1. reaction [V(H2O)6]³⁺ + C2H6O7P2²⁻ ⇌ [V(C2H6O7P2)(H2O)4]⁺ + 2 H2O in aqueous solution, ligand, in any protonation state: 1-hydroxyethane-1,1-diphosphonate: r2SCAN-D4/SMD//B3LYP-D4 with 12 explicit outer waters (remark: the same calculation in ωB97M-V/SMD missed its lab check; the method's mean absolute error on like measurements is 2.9 log units) log stability constant (log₁₀ K) at 25 °C 8.5
2. solution-phase equilibrium H2PO4⁻ + [Y(H2PO4)(H2O)7]²⁺ ⇌ [Y(H2PO4)2(H2O)6]⁺ + H2O (solvent: water), ligand, in any protonation state: phosphate: ωB97M-V/SMD//B3LYP-D4 with no outer waters (remark: this method missed its lab check; the method's mean absolute error on like measurements is 9.3 log units) log stability constant (log₁₀ K) at 25 °C 8.6, Δ_rG° at 25 °C -49.0 kJ mol⁻¹
3. aqueous-phase ligand substitution [Co(H2O)6]²⁺ + C7H3NO4²⁻ → [Co(C7H3NO4)(H2O)3] + 3 H2O, ligand, in any protonation state: dipicolinate: ωB97M-V/C-PCM//B3LYP-D4 with no outer waters (remark: the same calculation in ωB97M-V/SMD missed its lab check) log stability constant (log₁₀ K) at 25 °C 25.4
4. C3H4N2 binding to [Pd(C3H4N2)(H2O)3]²⁺ in water (giving [Pd(C3H4N2)2(H2O)2]²⁺ + H2O), ligand, in any protonation state: pyrazole: r2SCAN-D4/SMD//B3LYP-D4 with 12 explicit outer waters (remark: the same calculation in ωB97M-V/SMD missed its lab check; the method's mean absolute error on like measurements is 2.9 log units) log stability constant (log₁₀ K) at 25 °C 9.1
5. [Rh(H2O)6]3+ + C5H7O2- = [Rh(C5H7O2)(H2O)4]2+ + 2 H2O (aqueous), ligand, in any protonation state: acetylacetonate: ωB97M-V/SMD//B3LYP-D4 with 12 explicit outer waters (remark: this method missed its lab check; the method's mean absolute error on like measurements is 2.5 log units) log stability constant (log₁₀ K) at 25 °C 17.2, Δ_rG° at 25 °C -98.5 kJ mol⁻¹
6. aqueous-phase ligand substitution [Ba(H2O)9]²⁺ + HPO4²⁻ → [Ba(HPO4)(H2O)7] + 2 H2O, ligand, in any protonation state: phosphate: PBE0-D3(BJ)/SMD//B3LYP-D4 with 12 explicit outer waters (remark: the same calculation in ωB97M-V/SMD missed its lab check; the method's mean absolute error on like measurements is 3.3 log units) log stability constant (log₁₀ K) at 25 °C 0.3
7. [Au(CH2N5)(H2O)](aq) + CH2N5⁻(aq) ⇌ [Au(CH2N5)2]⁻(aq) + H2O, ligand, in any protonation state: 5-aminotetrazolate: PBE0-D3(BJ)/SMD//B3LYP-D4 with 12 explicit outer waters (remark: the same calculation in ωB97M-V/SMD missed its lab check; the method's mean absolute error on like measurements is 3.3 log units) log stability constant (log₁₀ K) at 25 °C 6.7
8. reaction [Pb(H3SiO4)(H2O)3]⁺ + H3SiO4⁻ ⇌ [Pb(H3SiO4)2(H2O)2] + H2O in water, ligand, in any protonation state: silicate: LC-ωPBE-D3(BJ)/SMD//B3LYP-D4 with no outer waters (remark: the same calculation in ωB97M-V/SMD missed its lab check; the method's mean absolute error on like measurements is 10.4 log units) log stability constant (log₁₀ K) at 25 °C 9.1
9. the aqueous equilibrium [ScCl(H2O)5]²⁺ + Cl⁻ ⇌ [ScCl2(H2O)5]⁺: LC-ωPBE-D3(BJ)/SMD//B3LYP-D4 with no outer waters (remark: the same calculation in ωB97M-V/SMD missed its lab check; the method's mean absolute error on like measurements is 10.4 log units) log stability constant (log₁₀ K) at 25 °C 4.4
10. C6H5N3 binding to [Co(C6H5N3)(H2O)5]²⁺ in water (giving [Co(C6H5N3)2(H2O)4]²⁺ + H2O), ligand, in any protonation state: benzotriazole: ωB97M-V/C-PCM//B3LYP-D4 with no outer waters (remark: the same calculation in ωB97M-V/SMD missed its lab check) log stability constant (log₁₀ K) at 25 °C 3.5
11. aqueous equilibrium [Cu(C2H3O2)2]⁻ + C2H3O2⁻ ⇌ [Cu(C2H3O2)3]²⁻, ligand, in any protonation state: acetate: DLPNO-CCSD(T)/CBS//B3LYP-D4 plus ωB97M-V/SMD solvation with no outer waters (remark: the same calculation in ωB97M-V/SMD missed its lab check; the method's mean absolute error on like measurements is 9.5 log units) log stability constant (log₁₀ K) at 25 °C -7.4
12. [V(H2O)6]³⁺ + NO3⁻ ⇌ [V(NO3)(H2O)5]²⁺ + H2O in water, ligand, in any protonation state: nitrate: ωB97M-V/C-PCM//B3LYP-D4 with no outer waters (remark: the same calculation in ωB97M-V/SMD missed its lab check) log stability constant (log₁₀ K) at 25 °C 10.5
13. reaction [Pb(C2O4)(H2O)3] + C2O4²⁻ ⇌ [Pb(C2O4)2(H2O)]²⁻ + 2 H2O in aqueous solution, ligand, in any protonation state: oxalate: r2SCAN-D4/SMD//B3LYP-D4 with 12 explicit outer waters (remark: the same calculation in ωB97M-V/SMD missed its lab check; the method's mean absolute error on like measurements is 2.9 log units) log stability constant (log₁₀ K) at 25 °C 1.2
14. the aqueous equilibrium [Bi(H2PO4)(H2O)7]²⁺ + H2PO4⁻ ⇌ [Bi(H2PO4)2(H2O)4]⁺ + 3 H2O, ligand, in any protonation state: phosphate: ωB97M-V/C-PCM//B3LYP-D4 with no outer waters (remark: the same calculation in ωB97M-V/SMD missed its lab check) log stability constant (log₁₀ K) at 25 °C 13.0
15. the aqueous equilibrium [La(H2O)9]³⁺ + Br⁻ ⇌ [LaBr(H2O)7]²⁺ + 2 H2O: ωB97M-V/SMD//B3LYP-D4 with no outer waters (remark: this method missed its lab check; the method's mean absolute error on like measurements is 9.3 log units) log stability constant (log₁₀ K) at 25 °C 0.7, Δ_rG° at 25 °C -4.2 kJ mol⁻¹
16. [Au(C3H4N2)(H2O)3]³⁺ + C3H4N2 ⇌ [Au(C3H4N2)2(H2O)2]³⁺ + H2O in water, ligand, in any protonation state: pyrazole: ωB97M-V/SMD//B3LYP-D4 with no outer waters (remark: this method missed its lab check; the method's mean absolute error on like measurements is 9.3 log units) log stability constant (log₁₀ K) at 25 °C 14.3, Δ_rG° at 25 °C -81.6 kJ mol⁻¹